Calculated properties

Within VASP (PBE, k-mesh), a neutral OV defect in 3C-SiC strained by (+1.5%, −0.5%, 0%) is found to have a zero-phonon line energy of 0.9716 eV, a total Huang–Rhys factor S of 1.16, a radiative decay lifetime of 86.9 ns and a Stark dipole moment along z of -1.19 D.
Within our DFT code (PBE), C/O/Be co-doped hBN (C on B sites (0,0), (1,0), (1,1) and N sites (0,-1), (0,0), (1,1), O on N site (2,1), Be on B site (1,-1)) at a strain of (−1, +2)% is found to have a zero-phonon line energy of 2.250 eV, a total Huang–Rhys factor S of 0.858, a dipole moment change on excitation of 4.08 D and a triplet energy ET of 2.10 eV.